Calculated properties

α-quartz SiO2 (space group P3221), F on O's site next to a vacancy of Si, charge -2, spin 1/2, about C1 symmetry, nucleus: O with 1 Si at 1.60 Å, with the most spin / DD-PBE0 on HSE06 geometries (remark: HSE06, which gave the structure, may spread the hole too far) / isotropic ¹⁷O hyperfine coupling a: -87.4 MHz / axial ¹⁷O hyperfine coupling b (A∥ = a + 2b): -112 MHz / quadrupole coupling eQVzz/h of ¹⁷O: -11.8 MHz / net spin on the atom (in its Voronoi cell): 0.726 electrons
Mo(s) formation from Mo(CH2CHCH2)4(g) and 6 N2H4(g) with 12 HCN(g) and 16 H2(g) as by-products / optB88-vdW//rev-vdW-DF2 (remark: this method missed its lab check, putting depositions too far uphill) / electronic reaction energy: 12.63 eV / reaction free energy with each gas at 1 bar (200 °C): -5.71 eV / reaction free energy with each gas at 1 bar (300 °C): -8.65 eV / reaction free energy with each gas at 1 bar (400 °C): -11.64 eV
InGaZnO4 (space group P2/m), vacancy-H pair (V_Zn–H_i), with its cations ordered, net spin 1 μB at charge +2 and 0 μB at charge +1 / r²SCAN + one-dimensional multiphonon theory with HSE06 coupling (remark: one charge would lose its carrier to a band; other routes probably dominate; depends on where the coupling is taken; such values missed their lab check badly, and real capture can be far faster) / direct multiphonon capture cross-section at 300 K (electron capture at charge +2): 1.3e-18 cm²
reaction RhCp(CO)2(g) + 19/4 H2O2(g) → Rh(s) + 3/4 CpH(g) + 13/4 CO2(g) + 5 H2O(g) / r²SCAN+rVV10//rev-vdW-DF2 (remark: this method missed its lab check, putting depositions too far uphill) / electronic reaction energy: -16.06 eV / reaction free energy with each gas at 1 bar (200 °C): -18.04 eV / reaction free energy with each gas at 1 bar (300 °C): -18.44 eV / reaction free energy with each gas at 1 bar (400 °C): -18.82 eV
monoclinic ZrO2 (space group P21/c), Si on Zr's site, net spin 1 μB at charge -1 and 0 μB at charge -2 / r²SCAN (remark: a lower electronic state was found; one charge would lose its carrier to a band; the host also self-traps holes; such energies were too low in their lab check) / vertical emission energy if radiative (hole capture at charge -2): 3.23 eV
hydrogenated amorphous silicon carbonitride (SiCN:H) with 39% H (modelled as Si36N22C28H54), reaction Si-CH3 + H2S → Si-SH + CH4 of one molecule with one Si-CH3 bond, at one 1.87 Å bond picked for a low product, with the attacked Si bonded to 2 N and 2 C, and the leaving C to 3 H and 1 Si at angles of 109°, 110° and 114° to the bond, before the molecule comes / r²SCAN+rVV10 (remark: the glass is a bond-switching model) / Bader charge of the attacked Si: 2.90 e / Bader charge of the leaving C: -0.70 e
Ga2O3 (amorphous), Ga atom (neighbours O at 1.82, 1.84, 1.89 and 1.91 Å; H at 1.79 Å; nearest metal Ga at 3.05 Å; 1.79 Å from the defect) at interstitial H (charge 0; as H on metal; nearest metals Ga at 1.8 Å, Ga at 2.5 Å, Ga at 2.5 Å, Ga at 2.8 Å and Ga at 3.0 Å) / HSE06 on r²SCAN geometries (remark: a learned potential made the glass; this form is never the stable one in HSE06) / net s spin on the atom (in its PAW sphere): -0.011 electrons / net p spin on the atom (in its PAW sphere): 0.001 electrons / net d spin on the atom (in its PAW sphere): 0.026 electrons
antipolar orthorhombic ZrO2 (Pbca) with 3.12 cat.% Gd, 3.12 cat.% Sc and charge-compensating oxygen vacancies (1.56% of O sites), stress-free, one quasi-random Zr30GdScO63 cell / HSE06 on r²SCAN+rVV10 geometries (remark: not checked against measurements; 4f levels left out) / theoretical band gap (counting any defect levels): 4.9 eV
baddeleyite-type HfO2, B incorporated on the Hf sublattice (B_Hf), net spin 1 μB at charge 0 and 0 μB at charge -1 / r²SCAN (remark: it has rearranged away from the named sites; such energies were too low in their lab check) / vertical emission energy if radiative (electron capture at charge 0): 3.14 eV
isolated H⁰–Nb⁰ atom pair, lowest electronic state found, classical scattering by the repulsive part of the potential, by centre-of-mass energy / scalar-relativistic CCSD(T) (remark: not checked against measurements) / momentum-transfer cross section (at 100 eV): 1.10 Å² / momentum-transfer cross section (at 300 eV): 0.507 Å² / momentum-transfer cross section (at 1000 eV): 0.168 Å² / momentum-transfer cross section (at 3000 eV): 0.0531 Å²
the aqueous equilibrium [TaO(OH)3(H2O)2] + C4H6O6 ⇌ [Ta(C4H4O6)(OH)3(H2O)] + 2 H2O, ligand, in any protonation state: L-tartrate / PBE0-D3(BJ)/SMD//B3LYP-D4 with no outer waters (remark: not checked against measurements, and ωB97M-V/SMD's mean absolute error on binding constants is 8.1 log units) / log10 of the equilibrium constant at 25 °C: 12.9
bare Ru(0001) slab, C atom (in C3H7Cl2Si; bonded to 2 H and 2 C) of reacted Si(nPr)Cl3 (split into C3H7Cl2Si (on Ru) and Cl (on Ru)), coverage 0.99 per nm² / PBEsol ΔSCF on r²SCAN+rVV10 geometries (remark: not checked against measurements; other products may be lower) / core-level C 1s binding-energy shift (relative to C bonded to 2 H and 2 C in gaseous Si(nPr)Cl3, after adding the adsorbate-free surface's work function): -1.39 eV
surface obtained from hydroxylated MgO(111) (13.1 bridging OH per nm²) by 13.1 OH-to-Cl substitutions per nm², 0.92 nm² cell / r²SCAN+rVV10 (remark: a rebuilt layer, which a real surface needn't reach) / mean Bader charge before the modification (surface Mg bonded to 1 Cl of the added atoms): 1.75 e / mean Bader charge after the modification (surface Mg bonded to 1 Cl of the added atoms): 1.74 e / mean length of the intact back bonds to O before the modification (surface Mg bonded to 1 Cl of the added atoms): 2.091 Å / mean length of the intact back bonds to O after the modification (surface Mg bonded to 1 Cl of the added atoms): 2.061 Å
diamond cubic Si, Ge-S pair (Ge_Si–S_Si), charge 0, atom: Si with 3 Si at 2.34 to 2.35 Å and 1 S at 2.36 Å, 2.4 Å from the defect / HSE06 ΔSCF on r²SCAN geometries (remark: such values missed their lab check; one k-point can split like atoms by about 0.3 eV; the frozen core may make Si's shifts 10 to 20% too large; less sure, as charge may have moved towards the hole) / core-level Si 2p binding-energy shift (relative to the perfect crystal): 0.44 eV
gas-phase dissociative electron attachment e⁻ + c-C4H7F → C4H7⁻ (SMILES [CH]1CCC1) + F, parent molecule: fluorocyclobutane / r²SCAN-D4//ωB97X-D3(BJ) (remark: not checked against measurements) / thermochemical threshold energy at 0 K: 5.05 eV
the reaction NH2CH2CH2NH2* → NH2CH2CH2NH* + H* on NiAl(110) / non-spin-polarized r²SCAN+rVV10//rev-vdW-DF2 (remark: the same calculation in rev-vdW-DF2 missed its lab check; these minima needn't be the lowest) / forward barrier from the local minimum just before the transition state: 0.793 eV / reverse barrier from the local minimum just after the transition state: 1.067 eV